non-crystalline In–Ga–Zn oxide with [In]:[Ga]:[Zn] = 2:1:3, Zn atom (bonded to 5 O; to 4 O without the defect; 2.56 Å from the defect) at interstitial H (charge -1; as a hydroxyl; nearest metals Ga at 2.3 Å, Zn at 2.6 Å, Ga at 2.6 Å, In at 2.8 Å and In at 2.8 Å) | HSE06 on r2SCAN geometries (remark: such values missed their lab check; a learned potential made the glass; metals trap two of the electrons, and in HSE06 such forms are almost never as stable as charge +1; includes a lasting rearrangement of the glass) | ⁶⁷Zn NMR quadrupolar coupling parameter C_Q: 15.8 MHz
a-InZnO (In:Zn = 1:2), Zn atom (bonded to 4 O at 1.90 to 2.08 Å), defect-free, quenched sample 7 | HSE06 on r2SCAN geometries (remark: such values missed their lab check; a learned potential made the glass) | ⁶⁷Zn NMR quadrupolar coupling parameter C_Q: 39.0 MHz
a-GaZnO (Ga:Zn = 1:5), Zn atom (bonded to 4 O; 3.45 Å from the defect) at interstitial H (charge +1; as a hydroxyl; nearest metals Zn at 2.4 Å, Zn at 2.5 Å, Zn at 2.6 Å, Zn at 2.8 Å and Zn at 2.8 Å) | LAK on r2SCAN geometries (remark: such values missed their lab check; a learned potential made the glass) | ⁶⁷Zn NMR quadrupolar coupling parameter C_Q: 36.5 MHz
amorphous In-Zn oxide (In:Zn = 1:5), Zn atom (bonded to 4 O at 1.91 to 2.04 Å) (the lower in coupling of 2 such), defect-free, quenched sample 3 | DFT-r2SCAN (remark: such values missed their lab check; a learned potential made the glass) | ⁶⁷Zn NMR quadrupolar coupling parameter C_Q: 21.5 MHz | ηQ: 0.30